DFT results

NiAs-type titanium monoselenide, substitutional Cr on the Ti site (Cr$_{\mathrm{Ti}}$), 1 of 18 replaced by HSE06 (remark: doubtful: it includes the strain energy of another functional's geometry) → substitution energy -1.83 eV
rock-salt SnTe (Fm-3m), Ta substituting for Sn, 1 in 16 by r²SCAN → substitution energy 2.12 eV
SrGaSiH (P3m1), Sn substituting for Ga, 1 in 9 by r²SCAN (remark: doubtful) → substitution energy 1.47 eV
γ′-TaCo$_{3}$, substitutional Sr on the Ta site (Sr$_{\mathrm{Ta}}$), 1 of 8 replaced by PBEsol → substitution energy 5.17 eV
cubic YScAl$_{4}$ (F$\bar{4}$3m, No. 216), substitutional Mg on the Sc site (Mg$_{\mathrm{Sc}}$), 1 of 8 replaced by r²SCAN → substitution energy 1.51 eV
trigonal Ca$_{3}$PdAl$_{3}$Ge$_{2}$ (P31m, No. 157), substitutional Ga on the Ge site (Ga$_{\mathrm{Ge}}$), 1 of 6 replaced by vdW-DF-cx (remark: doubtful: it includes the strain energy of another functional's geometry) → substitution energy 0.70 eV
CdI2-type zirconium ditelluride, substitutional K on the Zr site (K$_{\mathrm{Zr}}$), 1 of 9 replaced by OFR2 (remark: doubtful: it includes the strain energy of another functional's geometry) → substitution energy 3.27 eV
rhombohedral La$_{4}$Ti$_{3}$O$_{12}$ (R$\bar{3}$, No. 148), substitutional Pd on the Ti site (Pd$_{\mathrm{Ti}}$) (site 1 of 2), 1 of 6 replaced by HSE06 → substitution energy 9.07 eV
monoclinic calcium hexafluorotitanate (C2/m, No. 12), substitutional Sr on the Ca site (Sr$_{\mathrm{Ca}}$), 1 of 4 replaced by BEEF-vdW (remark: doubtful: it includes the strain energy of another functional's geometry) → substitution energy -0.02 eV
AuInBi (P3m1), Sn substituting for In (site 1 of 3), 1 in 12 by PBEsol → substitution energy 0.06 eV
zircon-type ScVO4 (I41/amd), Se substituting for V, 1 in 6 by r²SCAN → substitution energy 8.39 eV
orthorhombic BaMgAg (Pnma, No. 62), substitutional In on the Mg site (In$_{\mathrm{Mg}}$), 1 of 8 replaced by MACE-MPA-0 (machine-learned potential) → substitution energy -0.43 eV
tetragonal Ta$_{2}$Nb$_{2}$Mn (I4/mmm, No. 139), substitutional W on the Ta site (W$_{\mathrm{Ta}}$), 1 of 10 replaced by PBEsol → substitution energy 0.26 eV
rhombohedral indium monoselenide, substitutional Sr on the In site (Sr$_{\mathrm{In}}$) (site 1 of 2), 1 of 14 replaced by HSE06+D3(BJ) (remark: doubtful: it includes the strain energy of another functional's geometry) → substitution energy -1.21 eV
rhombohedral Pd$_{3}$AuBi$_{6}$Sb$_{2}$ (R$\bar{3}$, No. 148), substitutional Hg on the Au site (Hg$_{\mathrm{Au}}$), 1 of 4 replaced by MACE-MPA-0 (machine-learned potential) → substitution energy 0.75 eV
cubic In$_{3}$GaBi$_{4}$ (P$\bar{4}$3m, No. 215), substitutional Si on the Ga site (Si$_{\mathrm{Ga}}$), 1 of 4 replaced by PBEsol → substitution energy 0.86 eV
monoclinic tungsten diarsenide (C2/m, No. 12), substitutional N on the As site (N$_{\mathrm{As}}$) (6-fold site), 1 of 24 replaced by HSE06 → substitution energy 2.01 eV
tetragonal Zr$_{6}$Sn$_{2}$O (P4/mnc, No. 128), substitutional Hf on the Zr site (Hf$_{\mathrm{Zr}}$) (13-fold site), 1 of 24 replaced by rev-vdW-DF2 (remark: doubtful: it includes the strain energy of another functional's geometry) → substitution energy 0.29 eV
orthorhombic MgZn$_{3}$STe$_{3}$ (Amm2, No. 38), substitutional P on the S site (P$_{\mathrm{S}}$), 1 of 4 replaced by r2SCAN+D3(BJ) → substitution energy 1.83 eV
trigonal tantalum digermanide (P3$_{2}$12, No. 153), substitutional In on the Ge site (In$_{\mathrm{Ge}}$), 1 of 18 replaced by r²SCAN → substitution energy 0.72 eV
orthorhombic LaTaN$_{2}$O (Pmc2$_{1}$, No. 26), substitutional Lu on the La site (Lu$_{\mathrm{La}}$) (8-fold site), 1 of 8 replaced by optB88-vdW (remark: doubtful: it includes the strain energy of another functional's geometry) → substitution energy 0.36 eV
α-arsenic, substitutional Sn (Sn$_{\mathrm{As}}$), 1 of 54 replaced by PBEsol+D3 (remark: doubtful: it includes the strain energy of another functional's geometry) → substitution energy -0.31 eV
monoclinic Sc$_{4}$SiTe$_{3}$ (P2/c, No. 13), substitutional S on the Te site (S$_{\mathrm{Te}}$) (site 1 of 3), 1 of 12 replaced by TM (remark: doubtful: it includes the strain energy of another functional's geometry) → substitution energy -1.30 eV
hexagonal tungsten disilicide, substitutional Sr on the W site (Sr$_{\mathrm{W}}$), 1 of 9 replaced by r²SCAN → substitution energy 4.97 eV
chalcopyrite AgGaS2 (I-42d), B substituting for Ga, 1 in 8 by PBEsol → substitution energy 1.15 eV
orthorhombic Sr$_{2}$Pt$_{3}$ZnGe$_{4}$ (C222, No. 21), substitutional Si on the Ge site (Si$_{\mathrm{Ge}}$) (site 3 of 3), 1 of 12 replaced by HSE06 (remark: doubtful: it includes the strain energy of another functional's geometry) → substitution energy -0.15 eV
tetragonal Mo$_{2}$IrCo (P4/mmm, No. 123), substitutional Mn on the Co site (Mn$_{\mathrm{Co}}$), 1 of 8 replaced by r2SCAN+rVV10 → substitution energy 0.34 eV
orthorhombic HfZr$_{2}$Ti$_{5}$N$_{4}$ (Pmm2, No. 25), substitutional Sn on the Ti site (Sn$_{\mathrm{Ti}}$) (site 4 of 4), 1 of 15 replaced by SCAN+rVV10 (remark: doubtful: it includes the strain energy of another functional's geometry) → substitution energy 3.48 eV
hexagonal SrPt$_{2}$Zn$_{3}$ (P6/mmm, No. 191), substitutional La on the Sr site (La$_{\mathrm{Sr}}$), 1 of 6 replaced by AM05 (remark: doubtful: it includes the strain energy of another functional's geometry) → substitution energy -0.51 eV
tetragonal Ag$_{2}$Cu$_{3}$ (P4/nmm, No. 129), substitutional Zn on the Ag site (Zn$_{\mathrm{Ag}}$) (13-fold site), 1 of 16 replaced by r²SCAN → substitution energy -0.25 eV
monoclinic Y$_{2}$NiGe$_{6}$ (Pm, No. 6), substitutional La on the Y site (La$_{\mathrm{Y}}$) (10-fold site), 1 of 8 replaced by PET-OMat-S (machine-learned potential) → substitution energy 0.09 eV
triclinic Sr$_{5}$RhAg$_{2}$ (P$\bar{1}$, No. 2), substitutional Ru on the Rh site (Ru$_{\mathrm{Rh}}$), 1 of 4 replaced by LDA (remark: doubtful: it includes the strain energy of another functional's geometry) → substitution energy 1.81 eV